Simulation summary

cubic trimolybdenum silicide (Mo3Si) (Pm-3n), Cu in solid solution, rich limits from the elemental reference phases or the onset of spontaneous vacancy formation, neglecting secondary compound phases
functional: DFT (r2SCAN)
remark: this method missed its lab check; this route is in doubt
equilibrium activation energy of diffusion by Mo vacancies, from its most stable site (Mo-rich): 5.76 eV
equilibrium activation energy of diffusion by Mo vacancies, from its most stable site (Si-rich): 3.55 eV

orthorhombic molybdenum mononitride (MoN) (Pnma), Pd in solid solution, rich limits from the elemental reference phases or the onset of spontaneous vacancy formation, neglecting secondary compound phases
functional: RPBE on r²SCAN geometries
remark: the same calculation in r2SCAN missed its lab check; the perfect host can distort, which makes this less sure; this route is in doubt
equilibrium activation energy of diffusion by Mo vacancies, from its most stable site (Mo-rich): 2.77 eV
equilibrium activation energy of diffusion by Mo vacancies, from its most stable site (N-rich): 2.33 eV

Mo2C (Pbcn), dissolved Pt, rich limits set by the pure elements or spontaneous vacancies, ignoring other compounds
functional: DFT (r2SCAN)
remark: this method missed its lab check
equilibrium activation energy of diffusion by Mo vacancies, from its most stable site (Mo-rich): 4.79 eV
equilibrium activation energy of diffusion by Mo vacancies, from its most stable site (C-rich): 4.54 eV